Computed values

SrCu$_{2}$As$_{2}$ (P4/nmm), (100) facet, 6.4 Å film; r²SCAN+SOC (remark: doubtful: it includes the strain energy of another functional's geometry); E$_{surf}$ 0.77 J m-2
Ta$_{3}$WIr$_{4}$ (Pmmm), Ag on the Ir site ($\mathrm{Ag_{Ir}}$) (next to 4 Ir and 8 Ta), 1 in 16; HISS; electronic density of states near the Fermi level (within about 0.4 eV) 0.416 states/eV per atom